DFT results

pyrite-type osmium dioxide by SCAN -> density of states within about 0.4 eV of the Fermi level 0.462 states/eV per atom
La2CoIrGe2 (P-4m2) by PBEsol -> density of states within about 0.4 eV of the Fermi level 0.804 states/eV per atom, spin polarisation near the Fermi level 10.53 %, highest zone-centre vibration of the computed cell 247.5 cm⁻¹, largest spin moment on one atom 0.319 μB, energy of mixing from LaCoGe and LaIrGe in the P4/nmm structure 20.20 meV/atom
TiNbB4 (Pmmm), 1 + 1 superlattice by r2SCAN+SOC -> density of states within about 0.4 eV of the Fermi level 0.242 states/eV per atom
TiAu4 (I4/m) by PBEsol -> density of states within about 0.4 eV of the Fermi level 0.740 states/eV per atom, highest zone-centre vibration of the computed cell 222.6 cm⁻¹
SnGe7 (I-42m) by vdW-DF3-opt2 -> density of states within about 0.4 eV of the Fermi level 0.447 states/eV per atom
V6Mn4CoPd (I4/mmm) by optB88-vdW -> density of states within about 0.4 eV of the Fermi level 1.125 states/eV per atom, spin polarisation near the Fermi level 20.09 %, largest spin moment on one atom 1.185 μB
MoRu2Si (P4/mmm) by AM05 -> density of states within about 0.4 eV of the Fermi level 0.607 states/eV per atom
Ti2CuAg3 (P-6m2) by LDA (VWN) -> density of states within about 0.4 eV of the Fermi level 0.785 states/eV per atom
MoAlSb (I4mm) by vdW-DF -> density of states within about 0.4 eV of the Fermi level 0.214 states/eV per atom
Cu3Ag3O2 (P1) by optB88-vdW -> density of states within about 0.4 eV of the Fermi level 0.296 states/eV per atom, energy of mixing from Ag3O and Cu3O in the P-31m structure 24.27 meV/atom
BaCuSn3 (I4mm) by LAK -> density of states within about 0.4 eV of the Fermi level 0.257 states/eV per atom
Ni3PdZn8 (Pm-3m) by SCAN (remark: doubtful) -> density of states within about 0.4 eV of the Fermi level 0.378 states/eV per atom
strontium disilicide (SrSi2) (P-3m1) by LDA -> density of states within about 0.4 eV of the Fermi level 0.261 states/eV per atom
Li3Lu3Zn2Ag (P-62m) by HSE06 -> density of states within about 0.4 eV of the Fermi level 0.614 states/eV per atom, highest zone-centre vibration of the computed cell 394.3 cm⁻¹, energy of mixing from LiLuZn and LiLuAg in the P-62m structure -2.763 meV/atom
La6InAgZn4 (I4/mmm) by HSE06 -> density of states within about 0.4 eV of the Fermi level 0.800 states/eV per atom
epsilon-titanium monoxide by PBEsol -> density of states within about 0.4 eV of the Fermi level 0.274 states/eV per atom
BaEu5Ca2Mg4 (I4/mmm) by r2SCAN -> density of states within about 0.4 eV of the Fermi level 2.077 states/eV per atom, spin polarisation near the Fermi level 58.94 %, highest zone-centre vibration of the computed cell 174.1 cm⁻¹, largest spin moment on one atom 7.167 μB
La3In2 (Immm) by HSE06 -> density of states within about 0.4 eV of the Fermi level 0.720 states/eV per atom
HfCoV2Ge2 (I4mm) by LDA -> density of states within about 0.4 eV of the Fermi level 0.935 states/eV per atom
Ti3GaC (Cmcm) by PBEsol -> density of states within about 0.4 eV of the Fermi level 0.677 states/eV per atom
AgAu3In8 (Pm-3m) by r2SCAN+rVV10 -> density of states within about 0.4 eV of the Fermi level 0.316 states/eV per atom
InSnTe3 (P-31m) by LDA -> density of states within about 0.4 eV of the Fermi level 0.215 states/eV per atom
CrMo2Ru6Si3 (Immm) by LDA -> density of states within about 0.4 eV of the Fermi level 0.924 states/eV per atom, spin polarisation near the Fermi level 15.84 %, largest spin moment on one atom 2.018 μB
NiAuSn4 (P4/mmm) by HSE06 -> density of states within about 0.4 eV of the Fermi level 0.381 states/eV per atom, highest zone-centre vibration of the computed cell 162.3 cm⁻¹
Hf2ZrIr6Pt3 (C2/m), +1.5% biaxial strain in the (001) plane by PBEsol -> density of states within about 0.4 eV of the Fermi level 0.542 states/eV per atom, energy relative to the unstrained cell 13.01 meV/atom, mean in-plane stress, positive in tension 8.730 GPa
NbV3Pd8 (C2/m) by vdW-DF -> density of states within about 0.4 eV of the Fermi level 0.801 states/eV per atom
CaTi2Ir3 (P4/mmm) by PBEsol -> density of states within about 0.4 eV of the Fermi level 0.603 states/eV per atom
Cd3Ir2Ag (P4/mmm) by rev-vdW-DF2 -> density of states within about 0.4 eV of the Fermi level 0.525 states/eV per atom
Zr2TaRu6Al3 (Cmmm) by HSE06 -> density of states within about 0.4 eV of the Fermi level 0.282 states/eV per atom
Pt3S2Se2Te2 (Cm) by optPBE-vdW (remark: doubtful: it relaxed to a cell whose proportions differ from the given one's by over 8%) -> density of states within about 0.4 eV of the Fermi level 0.293 states/eV per atom
NbTaCN (P31m) by rev-vdW-DF2 -> density of states within about 0.4 eV of the Fermi level 0.391 states/eV per atom
Zr4V3CrGe4 (C2/m) by LDA -> density of states within about 0.4 eV of the Fermi level 0.558 states/eV per atom